DFT results

HSE06 gives w-GaN:La with La at 4.17% of cation sites (0 GPa, Ga46La2N48 quasirandom supercell, single configuration, one polar domain) (remark: not checked against measurements) a piezoelectric constant e33 of 0.83 C/m², a piezoelectric constant e31 of -0.43 C/m², a piezoelectric constant e15 of -0.34 C/m² and a piezoelectric constant e31,f of a clamped film of -0.66 C/m².

ωB97X-D3(BJ) gives gaseous MoF(NH2)⁺ (quartet, cation of: amidofluoromolybdenum) a Hirshfeld charge on the Mo atom of 1.04 e, a Hirshfeld charge on the F atom of -0.18 e, a Hirshfeld charge on the amido ligand of 0.14 e, a Hirshfeld spin population on the Mo atom of 2.93, a Hirshfeld spin population on the F atom of 0.10 and a Hirshfeld spin population on the amido ligand of -0.02.

r2SCAN ΔSCF gives the B(Al)-H(i) associate in wurtzite AlN [P63mc, No. 186] (charge -1, atom: Al with 1 H at 1.83 Å, 4 N at 1.90 to 1.92 Å and 1 B at 2.47 Å, 1.8 Å from the defect) (remark: such values missed their lab check, which had only other elements) a core-level Al 2p binding-energy shift (relative to the perfect crystal) of -0.42 eV, an initial-state part of the Al 2p shift (relative to the perfect crystal) of -0.36 eV and a final-state (screening) part of the Al 2p shift (relative to the perfect crystal) of -0.06 eV.

PBEsol + Boltzmann transport gives Ti-terminated FeB-type TiSi(100) with a flat, clean surface (cut with its top layer 0.86 Å above the next (Si) layer, primitive surface cell) (remark: the same calculation in r2SCAN missed its lab check on pure metals) a diffuseness 1 - p of electron scattering (share of drift momentum lost, 0 if specular) of 0.258, an added resistivity times thickness per surface of a thick film (averaged over current directions) of 14.08 μΩ cm nm, an added resistivity times thickness per surface of a thick film (current along [010]) of 14.86 μΩ cm nm, an added resistivity times thickness per surface of a thick film (current along [001]) of 13.32 μΩ cm nm, a diffuseness 1 - p of electron scattering (share of drift momentum lost, 0 if specular) (before relaxation) of 0.206 and an added resistivity times thickness per surface of a thick film (if it were fully diffuse) of 54.54 μΩ cm nm.

HSE06 on r2SCAN geometries gives an In atom (bonded to 5 O; 3.16 Å from the defect) at an O vacancy (charge +2; the missing O was bonded to 4 In; nearest metals In at 2.1 Å, In at 2.3 Å, In at 2.7 Å, In at 2.9 Å and In at 3.2 Å) in non-crystalline In–Ga–Zn oxide with [In]:[Ga]:[Zn] = 10:1:1 (remark: such values missed their lab check, which had only other elements; a learned potential made the glass) a quadrupole coupling C_Q of ¹¹⁵In of 183 MHz.

HSE06 on r2SCAN geometries predicts that an O atom (bonded to 1 In and 2 Ga; 2.54 Å from the defect) at interstitial H (charge -1; as H on metal; nearest metals Ga at 1.6 Å, In at 2.5 Å, Ga at 3.0 Å, Ga at 3.2 Å and Ga at 3.5 Å) in amorphous oxide of In and Ga in the atomic ratio 1:5 (remark: such values missed their lab check; a learned potential made the glass; usually not the lowest form at this charge) has a quadrupole coupling C_Q of ¹⁷O of 5.37 MHz.

transition-state theory on r2SCAN+rVV10 predicts that the reaction Hacac → acac* + H* (by O-H scission, opening one of the surface's Si-N bonds; Hacac = acetylacetone (enol)) on non-crystalline Si3N4 with 4.3 surface NH2 and 4.3 surface NH per square nanometer (at a gas pressure of 10 Pa, in a 1.16 nm² simulation cell) (remark: this method missed its lab check on sticking probabilities; its edge-sharing tetrahedra may be unusually reactive; one patch of a glass that a learned potential made; the product can fall back, so it assumes a further step that takes 1 s; the slab has a lower form; with estimated vibrations) has a log10 of the net rate per site in s⁻¹, ignoring competing reactions (150 °C) of -6.5, a log10 of the net rate per site in s⁻¹, ignoring competing reactions (250 °C) of -8.1, a log10 of the net rate per site in s⁻¹, ignoring competing reactions (350 °C) of -9.2 and a log10 of the net rate per site in s⁻¹, ignoring competing reactions (450 °C) of -9.9.

r2SCAN+rVV10//rev-vdW-DF2 predicts that cyclo[C(CC)CHCHC(CO)CHCH]* on Ru(10-11) (remark: the same calculation in rev-vdW-DF2 missed its lab check) has a formation energy (against CH4(g), H2O(g) and H2(g)) of 8.77 eV.